DFT results

* monoclinic hafnium(IV) oxide in P2₁/c, No. 14, pair made of a F-for-O substitution and a Sn-for-Hf substitution (F_O–Sn_Hf), charge 0, spin 1/2, on the O site with 3 Hf at a mean 2.08 Å, about C1 symmetry, nucleus: Sn with 5 O at 2.05 to 2.32 Å and 1 F at 2.34 Å, part of the defect and with the most spin: HSE06 (remark: this charge is never the stable one; the isotropic part lacks core polarization) principal ¹¹⁹Sn hyperfine coupling constant of smallest magnitude -25406 MHz, intermediate-magnitude principal component of the tin-119 hyperfine interaction -25419 MHz, largest-magnitude ¹¹⁹Sn A-tensor principal component -25702 MHz
* cassiterite (tin(IV) oxide), pair made of an Al-for-Sn substitution and a Nb-for-Sn substitution (Al_Sn–Nb_Sn), charge +1, spin 1/2, about Cs symmetry, nucleus: Sn with 6 O at 2.07 to 2.08 Å, 4.61 Å from the atom with the most spin: HSE06 (remark: the isotropic part lacks core polarization) principal ¹¹⁹Sn hyperfine coupling constant of smallest magnitude 15.6 MHz, intermediate-magnitude principal component of the tin-119 hyperfine interaction 15.6 MHz, largest-magnitude ¹¹⁹Sn A-tensor principal component 16.8 MHz